According to r2SCAN on r2SCAN+rVV10 geometries, a surface Mo atom (bonded to O and 10 Mo, and to Cl of the adsorbate; 1.1 Å below the adsorbate-free surface's top heavy atom; one of 3 alike) beside intact adsorbed WCl5 on p(2×1)-O/Mo(110) (0.5 ML, threefold hollow) (coverage 0.89 × 10¹⁴ cm⁻²) (remark: partly dissociated, with a bond stretched by over 18%; at best metastable, as a reacted form is lower) has a Bader charge on Mo in the ground state of 0.47 e and a range of initial-state Mo 3d5/2 core-level shifts among like atoms (max − min) of 0.10 eV.